Computed values

Calculations on CdHg₄Se₃Te₂ in Cm with optB88-vdW yield an atomic volume of 33 Å^3/atom.

Calculations on ZrAg₃ in P6₃/mmc with PBEsol (remark: without LO-TO splitting) yield a highest phonon wavenumber at q = 0 (without LO–TO splitting) of 184 cm-1.

Calculations on PdPt2Sb2 in R-3m (-2% uniaxial strain along [1-100]) with PBEsol yield a lowest zone-centre optic mode frequency (negative when imaginary) of 74.58 cm-1.

With HSE06, we obtain for ZrAuZn₄ in P6/mmm a lowest zone-centre optic mode frequency (negative when imaginary) of 62.72 cm-1.

Calculations on ScZrRhCu in F4̄3m (under 12 GPa pressure) with LDA yield an electronic density of states near the Fermi level (within about 0.2 eV) of 0.693 states/eV per atom and a mean magnitude of the group velocity on the Fermi surface of 4.149 10⁵ m/s.

Calculations on SnSi₂Ge₃ in P3m1 (-1% (0001) biaxial strain) with r2SCAN yield an atomic volume of 23 Å^3/atom.

With r2SCAN, we obtain for TiTa₂Ru₅Al₂ in P4/mmm an ab-plane electron-phonon resistivity at 300 K of 8.386 micro-ohm cm, an electron-phonon coupling strength λ of 0.210 and a mean free path of electrons at 300 K of 26.09 nm.

Calculations on CaTiF₆ (calcium fluorotitanate) in Fm3̄m (uniaxial strain ε = -1% along [110]) with N12 yield a theoretical E_gap of 4.6 eV.

Calculations on CaTiIr in P4/nmm with rev-vdW-DF2 (remark: doubtful: it includes the strain energy of another functional's geometry) yield an enthalpy of formation of -0.5 eV atom⁻¹.

Calculations on MgScCu2 in Fm-3m (+2% biaxial strain in the (111) plane) with OFR2 yield an electronic density of states near the Fermi level (within about 0.2 eV) of 0.668 states/eV per atom, a mean magnitude of the group velocity on the Fermi surface of 5.051 10⁵ m/s, an E(ε) − E(0) of 6.242 meV/atom and an avg. in-plane stress (+ = tension) of 3.562 GPa.

With PBEsol, we obtain for Ti₂As in P4/nmm an atomic volume of 15 Å^3/atom.

With PBEsol, we obtain for Ca₂LaBiO₆ in C2/m (at the lattice parameters of Ca₂LaNbO₆) (remark: without LO-TO splitting) a highest phonon wavenumber at q = 0 (without LO–TO splitting) of 681 cm-1.